DFT results

Calculations on molybdenum tungsten oxide (MoW₃O₈) (Pm-3m, no. 221) with r²SCAN (remark: doubtful: the cell and its end members may not have kept one structure) yield an energy of mixing from MoO2 and WO2 in the Fm-3m structure of -222.2 meV/atom. Calculations on molybdenum tungsten oxide (MoWO₄) (P4/mmm, no. 123) with r²SCAN (remark: doubtful: the cell and its end members may not have kept one structure) yield an energy of mixing from MoO2 and WO2 in the Fm-3m structure of -149.9 meV/atom.